Calculated properties

r²SCAN, Reuss's bound at 300 K gives YNi$_5$Ge$_3$ (#62) a Reuss bulk modulus at 300 K by r2SCAN of 150.8 GPa.

r²SCAN, Reuss's bound at 300 K gives Tm$_2$Mn$_2$O$_7$ (#227) a Reuss bulk modulus at 300 K by r2SCAN of 213.3 GPa.

r²SCAN, Reuss's bound at 300 K gives fergusonite YNbO$_4$ (#15) a Reuss bulk modulus at 300 K by r2SCAN of 138.5 GPa.

r²SCAN, Reuss's bound at 300 K gives A15 Mo$_3$Ge a Reuss bulk modulus at 300 K by r2SCAN of 245.7 GPa.

r²SCAN, Reuss's bound at 300 K predicts that Fe7Co (Im-3m) has a Reuss bulk modulus at 300 K by r2SCAN of 179.4 GPa.

r²SCAN+rVV10, Reuss's bound at 300 K predicts that SiSeS (P21/c) has a Reuss bulk modulus at 300 K by r2SCAN of 14.3 GPa.

r²SCAN, Reuss's bound at 300 K gives FeSiB (#12) a Reuss bulk modulus at 300 K by r2SCAN of 201.0 GPa.

r²SCAN, Reuss's bound at 300 K predicts that Pb3GeO5 (P21) has a Reuss bulk modulus at 300 K by r2SCAN of 27.9 GPa.

r²SCAN, Reuss's bound at 300 K predicts that LiBa$_2$Fe$_2$N$_3$ (#15) has a Reuss bulk modulus at 300 K by r2SCAN of 64.2 GPa.

r²SCAN, Reuss's bound at 300 K predicts that TaMoN (P4/nmm) has a Reuss bulk modulus at 300 K by r2SCAN of 312.4 GPa.

r²SCAN, Reuss's bound at 300 K predicts that Zr$_2$CuSb$_3$ (#115) has a Reuss bulk modulus at 300 K by r2SCAN of 93.6 GPa.

r²SCAN, Reuss's bound at 300 K predicts that Mg2ZrO4 (C2/m) has a Reuss bulk modulus at 300 K by r2SCAN of 132.9 GPa.

r²SCAN, Reuss's bound at 300 K predicts that chalcopyrite MgSiAs$_2$ has a Reuss bulk modulus at 300 K by r2SCAN of 63.5 GPa.

r²SCAN, Reuss's bound at 300 K gives Mg$_2$Co$_5$B$_4$ (#55) a Reuss bulk modulus at 300 K by r2SCAN of 196.4 GPa.

r²SCAN, Reuss's bound at 300 K gives HfZr$_4$C$_4$ (#2) a Reuss bulk modulus at 300 K by r2SCAN of 183.2 GPa.

r²SCAN, Reuss's bound at 300 K predicts that Sr$_2$VO$_4$ (#139) has a Reuss bulk modulus at 300 K by r2SCAN of 132.5 GPa.

r²SCAN, Reuss's bound at 300 K gives MgZn4S5 (P3m1) a Reuss bulk modulus at 300 K by r2SCAN of 71.7 GPa.

r²SCAN, Reuss's bound at 300 K gives SrRh$_5$As$_2$ (#71) a Reuss bulk modulus at 300 K by r2SCAN of 143.4 GPa.

In the lab, SrCrO3 (Pm-3m) shows a bulk modulus of 178 GPa (perovskite, 298 K, high-pressure x-ray diffraction). r²SCAN, Reuss's bound at 300 K predicts that cubic perovskite SrCrO$_3$ has a Reuss bulk modulus at 300 K by r2SCAN of 179.6 GPa.

r²SCAN, Reuss's bound at 300 K gives Nd$_3$S$_4$ (#139) a Reuss bulk modulus at 300 K by r2SCAN of 69.4 GPa.

r²SCAN, Reuss's bound at 300 K gives Sc$_2$MgN (#59) a Reuss bulk modulus at 300 K by r2SCAN of 74.9 GPa.

r²SCAN, Reuss's bound at 300 K predicts that Cu2BeGeSe4 (I-4) has a Reuss bulk modulus at 300 K by r2SCAN of 68.9 GPa.

r²SCAN, Reuss's bound at 300 K predicts that A15 Mo3Si (Pm-3n) has a Reuss bulk modulus at 300 K by r2SCAN of 258.3 GPa.

r²SCAN, Reuss's bound at 300 K predicts that Mn$_3$Fe$_2$Si$_3$ (#193) has a Reuss bulk modulus at 300 K by r2SCAN of 144.6 GPa.

r²SCAN, Reuss's bound at 300 K gives Cs$_2$Li$_2$GeO$_4$ (#2) a Reuss bulk modulus at 300 K by r2SCAN of 33.3 GPa.

r²SCAN, Reuss's bound at 300 K gives GaCr4Te8 (F-43m) a Reuss bulk modulus at 300 K by r2SCAN of 37.1 GPa.

r²SCAN+rVV10, Reuss's bound at 300 K predicts that K$_2$MnSe$_2$ (#72) has a Reuss bulk modulus at 300 K by r2SCAN of 23.9 GPa.

r²SCAN, Reuss's bound at 300 K predicts that BaTi$_2$O$_5$ (#5) has a Reuss bulk modulus at 300 K by r2SCAN of 122.0 GPa.

r²SCAN, Reuss's bound at 300 K gives Fe$_2$MoAl (#225) a Reuss bulk modulus at 300 K by r2SCAN of 147.9 GPa.

r²SCAN+rVV10, Reuss's bound at 300 K predicts that CdZn4Se5 (I-4) has a Reuss bulk modulus at 300 K by r2SCAN of 63.1 GPa.

r²SCAN, Reuss's bound at 300 K predicts that antiperovskite Sc3InC (Pm-3m) has a Reuss bulk modulus at 300 K by r2SCAN of 100.6 GPa.

r²SCAN, Reuss's bound at 300 K gives A15 V$_3$Co a Reuss bulk modulus at 300 K by r2SCAN of 221.2 GPa.